DFT results

amorphous In-Ga-Zn oxide (In:Ga:Zn = 5:1:6), O atom (bonded to 2 In and 2 Zn; 3.03 Å from the defect) at an O vacancy (charge 0; the missing O was bonded to 4 Zn; nearest metals Zn at 1.6 Å, Zn at 1.6 Å, Zn at 1.7 Å, Zn at 2.1 Å and Ga at 3.5 Å) | LAK on r2SCAN geometries (remark: such values missed their lab check; a learned potential made the glass; the sign means little, as η is near 1) | ¹⁷O quadrupole coupling constant (C_Q) -1.21 MHz
beryllium- and germanium-codoped wurtzite GaN, with 25% and 25% of cation sites occupied, respectively, stress-free, one quasi-random Ga24Be12Ge12N48 cell, single domain | r2SCAN meta-GGA (remark: the same calculation in r2SCAN+rVV10 missed its lab check) | d33 1.4 pm/V | d31 -0.7 pm/V | d15 -1.3 pm/V | clamped-film piezoelectric coefficient d33,f along c 1.11 pm/V
clean (-111)-oriented monoclinic HfO2 surface, surface O atom (bonded to 2 Hf, and to Zr of the adsorbate; 0.1 Å above the adsorbate-free surface's top heavy atom) beside intact adsorbed Zr(NMe2)4, coverage 0.76 per nm² | r2SCAN ΔSCF on r2SCAN+rVV10 geometries (remark: its lab check passed, but had no case like this) | O 1s core ionization energy (relative to the vacuum level of the surface with no adsorbate, calibrated using one experimental peak) 534.78 eV | XPS chemical shift of O 1s from the substrate component -0.71 eV | initial-state component of the O 1s binding energy shift with respect to the substrate line -0.68 eV | screening component of the substrate-referenced oxygen 1s binding-energy shift -0.03 eV
MoS2, primary Mo recoil, 2H polytype, bonded to 6 S, 150-atom cell at 0 K, at r2SCAN+rVV10's lattice, kicked about 3° off the line of one of its bonds, away from that neighbour, 42° from pointing at a bonded neighbour, 47° from the c axis, on a line that passes 1.3 Å from the S atom 3.8 Å ahead, one trajectory after a recoil of 27.1 eV | r2SCAN molecular dynamics | primary knock-on atom (PKA) kinetic energy Ek at a simulation time of 5.93 fs 24.68 eV | primary knock-on atom (PKA) kinetic energy Ek at a simulation time of 9.17 fs 21.71 eV | primary knock-on atom (PKA) kinetic energy Ek at a simulation time of 14.51 fs 16.39 eV | primary knock-on atom (PKA) kinetic energy Ek at a simulation time of 20.7 fs 12.22 eV | primary knock-on atom (PKA) kinetic energy Ek at a simulation time of 29.83 fs 9.10 eV | primary knock-on atom (PKA) kinetic energy Ek at a simulation time of 45.23 fs 5.67 eV
hydroxylated Al2O3(0001) facet (alpha phase, bridge-site OH at 15.3 per nm²), etch step *Al + *OH + HF(g) + HF(g) → *Al-F + HF(g) + H2O(g) (HF turning OH into H2O, with a second HF as the proton's relay), 1.37 nm² cell | r2SCAN+rVV10 (remark: the saddle covers only a later part of the step) | O-Al distance at the transition state, a bond that the reaction breaks, longer of two 2.24 Å | lower bound on the imaginary frequency of the first-order saddle point 154 1/cm
tetragonal Ti2N [No. 136], vacancy-assisted Fe migration, on Ti's site, paired with a vacancy of Ti | PBEsol on r2SCAN geometries (remark: not checked against measurements) | solute–vacancy binding energy (positive = attractive) 0.49 eV
α-cristobalite SiO2(101) with 4.9 single silanols per nm², reaction O-SiH(NMe2)2* + H2O → O-Si(NMe2)2(OH)* + H2 (co-reactant's ligand exchange; following O-H* + SiH(NMe2)3 → O-SiH(NMe2)2* + HNMe2; the grafted Si is bonded to one O of the surface), 1.63 nm² cell | HSE06-D3(BJ)//r2SCAN+rVV10 (remark: r2SCAN+rVV10 missed its lab check on barriers; a higher saddle may lie on the way) | E_act (adsorbed reactants → TS) 1.77 eV | energy of the transition state with respect to the infinitely separated reactants 1.09 eV | activation barrier for the reverse reaction, starting from the adsorbed products 1.67 eV
the reaction Ni(Me-amd)2* → Ni(CH3NC(CH3)NCH2)(Me-amd)* + H* on Al/Ni-terminated NiAl(110) precovered with 12.2 Al per nm², 1.64 nm² cell, Me-amd: N,N'-dimethylacetamidinate | RPBE//rev-vdW-DF2 (remark: the surface itself rearranges) | transition-state energy relative to the gas-phase reactant -1.04 eV